reaction Ir(C2H4)2(acac)* + O* → Ir(CH3C(O)CC(CH3)O)(C2H4)2* + OH* on Ir(111) precovered with 7.4 O per nm², 1.61 nm² cell, acac: acetylacetonate; optB88-vdW//rev-vdW-DF2 (remark: the same calculation in rev-vdW-DF2 missed its lab check on clean surfaces' barriers); energy barrier measured from the isolated adsorbed reactants 1.39 eV
CHCHCHCHCH* + O* → CHCHCCHCH* + OH* step on the (100) surface of Rh; RPBE//rev-vdW-DF2; energy barrier measured from the isolated adsorbed reactants 1.31 eV